DFT results

crystal & space group & system & functional & result \\
\hline
Br$_2$NSbSr$_4$ & P2$_1$/m & - & DFT-HSE06 & mean distance from the N site to its 6 nearest neighbours 2.726 Å \\
InGa4P2As3 & Imm2 & -3% uniaxial strain along [010], other dimensions held & DFT-PBEsol & electron effective mass 0.06 electron masses \\